Simulation summary

formula & symmetry & functional & volume per atom [Å³/atom] \\
\hline
Bi3RuAl2O9 & P-3m1 & GGA-PBEsol & 11.2 \\
Zr6GeP2 & P-62m & SevenNet-0 (machine-learned potential) & 19.4 \\